Computed values

Q: What does DFT (r2SCAN) give for Ir3 O8 W1 (No. 71)?
A: The mean distance from W to its 6 nearest neighbours is 1.953 Å.